Simulation summary

cubic ordered Ga0.25Al0.75P (P-43m), Ga-site Rh, ordered alloy by HSE (remark: less sure for a partly filled d or f shell; a charge may not be stable) -> charge-state transition level (2+/1+) referenced to the VBM 0.12 eV, charge-state transition level (2+/1+) under the CBM 2.18 eV, charge-state transition level (1-/2-) referenced to the VBM 2.30 eV, charge-state transition level (1-/2-) under the CBM 0.01 eV
MgAl2O4 spinel (Fd-3m), Sn on Al's site by r²SCAN -> Q_Bader(Sn), q = +1 2.55 e, Q_Bader(Sn), q = -1 1.36 e
amorphous Ga-Zn oxide (Ga:Zn = 1:2), Zn atom (neighbours O at 1.93, 2.18 and 2.36 Å; H at 1.53 Å; nearest metal Zn at 2.83 Å; 1.53 Å from the defect) at an O vacancy holding two H (charge 0; as two H on metals; the missing O was bonded to 1 Ga and 3 Zn; nearest metals Ga at 1.8 Å, Zn at 2.1 Å, Zn at 2.2 Å, Zn at 3.1 Å and Zn at 3.2 Å) by r2SCAN ΔSCF (remark: not checked against measurements; a learned potential made the glass; includes a lasting rearrangement of the glass) -> Zn 2p BE shift vs. mean Zn BE of the defect-free film 0.65 eV
an O dangling bond (backed by one Al and one H) near the interface of amorphous Al2O3 on monolayer WSe2, 0.9 Å into the amorphous Al2O3 from interface 2, total charge 0, reaction: O-H → bare O + H on a nearby anion by HSE06+D3(BJ) + transition-state theory with a kT/h prefactor (remark: one path at one site in one model; not checked against measurements) -> log10(k_forward [s⁻¹]), ZPE included, at 125 °C 2.3, log10(k_forward [s⁻¹]), ZPE included, at 400 °C 6.9
a-In-W-Zn-O (In:W:Zn = 3:1:2) containing an H_i defect, sample #4, 155 atoms by r2SCAN + transition-state theory (remark: a learned potential made the glass; not checked against measurements) -> isotope ratio of diffusion coefficients DH/DD at T = 100 °C 3.0, isotope ratio of diffusion coefficients DH/DD at T = 200 °C 2.4, isotope ratio of diffusion coefficients DH/DD at T = 300 °C 2.1, isotope ratio of diffusion coefficients DH/DD at T = 400 °C 1.9
H3O⁺-mediated Sc–O bond hydrolysis in Sc(OH)2(H2O)–OSc(OH)2(H2O) (Sc2O3 cluster model) in aqueous solution, explicit solvation by 3 extra waters, 1 molar etchant, hydrolytic mechanism by r2SCAN-D4/SMD//B3LYP-D4 (remark: this method missed its lab check; the change with temperature is unreliable; the metal has fewer neighbors than in many solids, so may react far more easily than its film; the metal may hold too few waters; ωB97M-V's barriers on metals are below measured ones; forms with a further bridge, which can be much lower, were left out) -> log10(k_Eyring/s⁻¹) per bond at 80 °C with 1 mol/L etchant 6.3, log10(k_Eyring/s⁻¹) per bond at 160 °C with 1 mol/L etchant 7.3
Cu2O(111) (clean surface), surface Cu atom (bonded to 2 O; 0.7 Å below the adsorbate-free surface's top heavy atom) beside reacted GaMe3 (split into C2H6Ga (on O) and CH3O (with O from the slab, with no bond to the surface)), coverage 0.81 × 10¹⁴ cm⁻² by HSE06 ΔSCF on r2SCAN+rVV10 geometries (remark: its lab check passed, but had no case like this; another termination may be more stable; the surface is metastable, as it has a lower form; includes a rearrangement of the slab; other products may be lower; less sure for a transition metal in a compound) -> Cu 2p3/2 binding energy shift relative to the substrate peak 0.23 eV
diffusion of the interstitial O along the coincidence interface of Al3Sc(111) with Ti(0001), domain matching at 1:4 surface unit cells, 0° twist, Ti carrying strains of -1.6% and -1.6% by RPBE (remark: the same calculation in r2SCAN missed its lab check; an idealized interface; the defect probably lies lower away from the interface) -> defect segregation energy with respect to bulk Al3Sc (negative = bound) -1.42 eV
a-InGaZnO (In:Ga:Zn = 1:4:1), O atom (bonded to 3 Ga; 2.97 Å from the defect) at interstitial H (charge +1; as a hydroxyl; nearest metals Zn at 2.4 Å, Ga at 2.6 Å, In at 2.7 Å, Ga at 2.9 Å and Ga at 3.3 Å) by LAK on r2SCAN geometries (remark: such values missed their lab check; a learned potential made the glass) -> oxygen-17 quadrupolar coupling C_Q 4.94 MHz
triclinic ordered GeSe0.75S0.25 (P-1), S-site I, ordered alloy by r2SCAN+rVV10 with HSE06 band edges (remark: a further charge may be stable; this method missed its lab check) -> highest stable charge state 1 e, lowest thermodynamically stable charge state 0.00 e
coherent epitaxial Si0.75Ge0.25 film on Si(001), Si atom (bonded to 3 Si at 2.36 to 2.43 Å; 2.1 Å from the defect's centre; 7.5 Å into the Si from the other interface) at a Si vacancy (charge -2; 7.5 Å into the Si from the interface) in a stack by HSE06 ΔSCF (remark: atoms' shifts narrowly missed their lab check; one small model of the interface; the frozen core made Si's shifts 12% too large in test molecules) -> XPS binding-energy shift of Si 2p from the same atom's defect-free value -0.95 eV
α-Al2O3, Ir at an interstitial site, charge 0, spin 1/2, about C1 symmetry, nucleus: Ir with 5 O at 2.01 to 2.48 Å and 1 Al at 2.18 Å, part of the defect and with the most spin by DD-PBE0 on HSE06 geometries (remark: this charge is never the stable one) -> spin density integrated over the atom's Voronoi cell 0.773 electrons
bare W(110) slab, Ti atom (bonded to 4 Cl, and to 4 W of the surface) of intact adsorbed TiCl4, coverage 0.88 × 10¹⁴ cm⁻² by r2SCAN ΔSCF on r2SCAN+rVV10 geometries (remark: not checked against measurements; at best metastable, as a reacted form is lower; less sure for a transition metal in a compound) -> XPS chemical shift of Ti 2p3/2 vs. Ti bonded to 4 Cl in TiCl4(g) (adsorbate-free surface work function added) -5.61 eV, titanium 2p3/2 chemical shift (initial-state part, relative to titanium bonded to 4 Cl in TiCl4 vapour, after adding the work function of the surface without adsorbates) -1.95 eV, final-state (FS) term of the Ti 2p3/2 CLS (ref. Ti bound to 4 Cl in TiCl4 gas, adsorbate-free surface WF added) -3.66 eV
N-incorporated SiO2 on 4H-SiC(11-20), interstitial H (charge -1; 6.8 Å into the 4H-SiC from the interface; nearest its centre are H at 0.0 Å, Si at 1.8 Å and Si at 1.8 Å) in a stack by PBEsol on HSE06 geometries (remark: atoms' shifts narrowly missed their lab check; one small model of the interface) -> defect-induced Si 2p core-level binding energy shift (initial-state approximation, mean of 4 atoms at 1.8 Å from the defect centre) -0.46 eV, defect-induced C 1s core-level binding energy shift (initial-state approximation, mean of 6 atoms at 2.2 Å from the defect centre) -0.57 eV, defect-induced Si 2p core-level binding energy shift (initial-state approximation, mean of 6 atoms at 3.6 Å from the defect centre) -0.40 eV
gaseous Mo(CH3N(CH3)NH)(N(CH3)2)3 by PW6B95-D3(BJ)//ωB97X-D3(BJ) -> triplet energy relative to the singlet state 18.7 kJ mol⁻¹
4H-SiC (P63mc), C on Si's site next to Mg on Si's site, 4H polytype, charge 0, spin 1, on the hexagonal site of Si and the quasi-cubic site of Si, about C1 symmetry, nucleus: C with 3 Si at 1.85 to 1.86 Å, with the most spin by DD-PBE0 on HSE06 geometries (remark: the ground state is unsure) -> carbon-13 contact hyperfine coupling 42.7 MHz, ¹³C anisotropic hyperfine parameter b (A∥ = a + 2b) 29.3 MHz, spin density integrated over the atom's Voronoi cell 0.709 electrons
bixbyite In2O3, In-site Mg complexed with O-site N, charge +1, spin 1/2, on the In site with 6 O at a mean 2.19 Å, about C1 symmetry, nucleus: In with 5 O at 2.12 to 2.24 Å and 1 N at 2.29 Å, 2.29 Å from the atom with the most spin by HSE (remark: the isotropic part lacks core polarization) -> smallest-magnitude principal value of the ¹¹⁵In hyperfine tensor -105 MHz, A(¹¹⁵In) principal value (second largest in magnitude) -112 MHz, largest-magnitude principal component of the indium-115 hyperfine interaction -115 MHz
Si migration along the fcc Al Σ11 (113)[1-10] symmetric tilt GB by GGA-PBEsol (remark: the same calculation in r2SCAN missed its lab check) -> migration energy of the Si–vacancy pair on Al sites along [1-10] 0.29 eV, migration energy of the Si–vacancy pair on Al sites along [33-2] 0.62 eV, energy barrier for Si interstitial or interstitialcy migration along [1-10] 0.61 eV, energy barrier for Si interstitial or interstitialcy migration along [33-2] 0.78 eV
rhombohedral TiBaO3, Ti-site Fe, chemical potentials referenced to the elemental phases by rev-vdW-DF2 with HSE06 band edges (remark: not checked against measurements) -> energy of defect formation with the Fermi level at the gap centre 6.21 eV, energetically most favorable charge state, Fermi level halfway between VBM and CBM -1 e
a single Ni adatom on Ru(10-10) by transition-state theory on r2SCAN+rVV10 with PBEsol's prefactor (remark: this method missed its lab check on barriers; the program warned about an electronic state; the slab's magnetism may be an artefact) -> jump rate per path in the next-easiest direction after the easiest at 25 °C 3.9e-07 s⁻¹, jump rate per path in the next-easiest direction after the easiest at 100 °C 0.0023 s⁻¹, jump rate per path in the next-easiest direction after the easiest at 250 °C 47 s⁻¹, jump rate per path in the next-easiest direction after the easiest at 400 °C 11000 s⁻¹
monoclinic ZrO2 (P21/c), Pt on Zr's site, charge -1, spin 1/2, about C1 symmetry, nucleus: Pt with 6 O at 1.98 to 2.29 Å, part of the defect and with the most spin by DD-PBE0 on HSE06 geometries (remark: transition-metal guests' couplings missed their lab check; this charge is never the stable one; much of the isotropic part may be the PAW potential's error; the orbital term is left out, and may be large) -> A_iso(¹⁹⁵Pt) 351 MHz
indium gallium oxide (amorphous, 1 In per 2 Ga), O atom (bonded to 1 In and 2 Ga; 3.25 Å from the defect) at an O vacancy (charge 0; the missing O was bonded to 1 In and 2 Ga; nearest metals In at 1.7 Å, Ga at 1.8 Å, Ga at 2.8 Å, Ga at 3.1 Å and In at 3.3 Å) by HSE06 on r2SCAN geometries (remark: such values missed their lab check; a learned potential made the glass; includes a lasting rearrangement of the glass) -> oxygen-17 quadrupolar coupling C_Q 6.03 MHz
bare cubic TaN(100), distorted, Sn atom (in C6H18N3Sn; bonded to 3 N, and to Ta of the surface) of reacted Sn(NMe2)4 (split into C6H18N3Sn (on Ta) and C2H6N (on Ta)), coverage 0.65 per nm² by RPBE ΔSCF on r2SCAN+rVV10 geometries (remark: not checked against measurements; the thin slab distorts; the surface is metastable, as it has a lower form; the slab is probably too thin, so it may be 0.4 eV off; other products may be lower) -> core-level Sn 3d5/2 binding-energy shift (relative to Sn bonded to 4 N in gaseous Sn(NMe2)4, after adding the adsorbate-free surface's work function) -1.72 eV
tetragonal Ti2N (P42/mnm), V_Ti–B complex, B neighboring 1 N, incl. Ti vacancy formation, μ_B from B2H6 with H2 as product, μ_Ti from pure Ti by RPBE on rescaled r2SCAN geometries (remark: not checked against measurements) -> solution energy without ZPE correction 4.00 eV, impurity solution energy after r2SCAN zero-point correction 3.66 eV
α-Ge, substitutional Pd, most stable configuration of each charge state by DD-r2SCAN (remark: the spin is unsure) -> defect relaxation volume for q = 0 -1.4 Å^3, (dE_f/dε_∥)_min over orientations, (001) biaxial strain, tension positive, q = 0 -61 meV/%, maximum dE_f/dε over defect orientations for biaxial tensile strain in the (001) plane, charge state 0 147 meV/%, strain derivative of the defect formation energy for uniaxial stress along [110] (tensile strain positive), charge state 0, minimum over defect orientations -30 meV/%, dE_f/dε for uniaxial stress ∥ [110] (ε > 0 in tension, q = 0, max. over orientations) 72 meV/%
gas-phase dissociation SbCl2(OiPr)⁺ → SbCl2⁺ + OiPr by ωB97M-V//ωB97X-D3(BJ) (remark: not checked against measurements; the ion is at best metastable) -> E_diss at 0 K 1.98 eV
β-Si3N4(0001) with 6.0 OH and 6.0 NH per nm², band of the Si-O stretch of OH bonded to Si (mixed with the antisymmetric Si-N stretch of NH bonded to two Si; the lower in wavenumber of 2 such; 6 modes per cell), 1.5 nm² cell by rev-vdW-DF2 (remark: such values missed their lab check in r2SCAN+rVV10) -> harmonic band position averaged over modes with intensities as weights 853 cm-1
amorphous InGaZnO4 surface model (OH coverage = 6.9 nm⁻²), band of the O-H stretch of OH bonded to Ga (one mode per cell) at the reacting site before the step O-H* + O-SiMe2(NMe2)* → (O)2SiMe2* + HNMe2 (earlier: SiMe2(NMe2)2 binds at O-H and loses NMe2 as HNMe2), slab model with a cell area of 1.2 nm² by GGA-PBEsol (remark: such values missed their lab check in r2SCAN+rVV10; one small patch, and a learned potential made the glass) -> harmonic vibrational frequency 3686 cm-1
rocksalt MgO/ZnO (111) superlattice, cation planes per layer: 3/1, stress: 0, space group: R-3m, axes: pseudocubic, a ≤ b ≤ c by DFT-LDA (remark: the same calculation in PBEsol on the r2SCAN+rVV10 structure missed its lab check) -> ε∞,aa 3.49, bb component of the electronic dielectric tensor 3.49, c-axis electronic dielectric constant 3.49
OH⁻-induced Si–Si cleavage of Si(SiH3)(OH)2-SiH3 in water (cluster model for Si), 1 extra explicit H2O, 1 M etchant, associative mechanism by ωB97M-V/SMD//B3LYP-D4 (remark: this method missed its lab check; with so few waters the barrier may be far off) -> gas-phase electronic energy component of the Gibbs free energy of activation at 25 °C 41.7 kJ mol⁻¹, continuum solvation contribution to ΔG‡ at 25 °C 5.8 kJ mol⁻¹, vibrational zero-point term in the activation Gibbs energy at T = 25 °C -9.4 kJ mol⁻¹, thermal correction to ΔH‡ at 25 °C (ZPE not included) -3.1 kJ mol⁻¹, entropy term (-TΔS) of the free energy barrier at 25 °C 7.4 kJ mol⁻¹
O in-diffusion at Rh(211) (stepped surface), O coverage 5.6 nm⁻² (4 per cell), least strongly bound atom, lowest-energy adsorption site → lowest-energy subsurface site (depth ≤ 2.15 Å), others stay on the surface by r2SCAN+rVV10 on rescaled rev-vdW-DF2 geometries (remark: not checked against measurements; the slab may have a lower magnetic state) -> ZPE-uncorrected overall barrier 2.46 eV
rhombohedral TaLiO3 (R3c), brittle cleavage parallel to the (11-20) crystallographic plane, LiNbO3 structure type, corrugated cleavage plane, 0.72 Å interlock, both surfaces O-terminated by r²SCAN (remark: not checked against measurements) -> unrelaxed cleavage energy (total for both faces) 5.10 J/m2, theoretical cohesive strength for rigid-block separation 34.2 GPa, separation δ at maximum traction 0.6 Å, unrelaxed work of separation per bond broken 1.09 eV